DFT results

aqueous-phase oxidation of Si(OH)2F-GeH3 (a cluster representing SiGe) at the Si-Ge bond by the HO2⁻ ion, stepwise oxidation mechanism, 3 additional explicit waters, etchant concentration 1 mol/L; LC-ωPBE-D3(BJ)/SMD//B3LYP-D4 (remark: this method missed its lab check; the change with temperature is unreliable; the vibrations don't confirm a saddle; ωB97M-V's barriers for Ge and SiGe are far above those from measured etch rates); log₁₀(k_TST/s⁻¹) per bond (80 °C, [etchant] = 1 M) 5.4
diamond cubic Si (Fd-3m), Au_Si–Al_Si, lowest-energy structure taken separately for each charge; DD-r2SCAN; lowest principal value of the elastic dipole tensor for q = +1, EF = E_VBM (positive = expansive) -0.1 eV; middle principal elastic dipole moment at charge +1, Fermi level at VBM (sign convention: positive expands the crystal) 3.0 eV; maximum eigenvalue of the elastic dipole tensor Pij for q = +1 and EF = E_VBM (positive = expansive) 10.8 eV